DFT results

| crystal | symmetry | case | functional | ΔV/V [%] |
|---|---|---|---|---|
| rhombohedral ordered ZnS₀.₈Se₀.₂ | R3m | at 3 gigapascals | DFT (PBEsol) | -3.551 |